{"formula": "rhombohedral CaZrNP", "sg": "R3m", "case": "(11-20) slab, 3.5 Å film", "xc": "DFT-PBE", "γ_surf [J m⁻²]": 0.7}
{"formula": "LiNbS3", "sg": "R3c", "case": "(11-20) surface, 9.5 Å film", "xc": "DFT (LDA)", "remark": "doubtful: it includes the strain energy of another functional's geometry", "γ_surf [J m⁻²]": 0.6}
{"formula": "cubic palladium", "sg": "Fm-3m", "case": "(110) slab, 12.5 Å film", "measured": "Pd (fcc, Fm-3m): mean surface energy 2.1 J/m²", "xc": "CHGNet 0.3.0 (machine-learned potential)", "γ_surf [J m⁻²]": 1.2}
{"formula": "HfTi5N6", "sg": "C2/m", "case": "(100) surface, 4.5 Å film", "xc": "DFT (LDA)", "γ_surf [J m⁻²]": 3.4}
{"formula": "rock-salt strontium monosulfide", "sg": "Fm-3m", "case": "(110) slab, 16.9 Å film", "xc": "DFT-PBEsol", "γ_surf [J m⁻²]": 0.9}
{"formula": "LiNbO3-type lithium metatantalate", "case": "(11-20) slab, 10.3 Å film", "xc": "SevenNet-0 (machine-learned potential)", "γ_surf [J m⁻²]": 1.1}
{"formula": "HfTiO4", "sg": "C2", "case": "(100) surface, 4.8 Å film", "xc": "DFT-PBEsol", "γ_surf [J m⁻²]": 0.8}
{"formula": "Cu3In2AlO6", "sg": "C2/m", "case": "(100) surface, 14.3 Å film", "xc": "DFT-PBE", "γ_surf [J m⁻²]": 1.6}